Computed values

Sc3O4 in Fd-3m | r2SCAN, for the best-conducting or the mean polarisation | lowest plasmon energy ħω_p (highest-conductivity or averaged polarization): 1.96 eV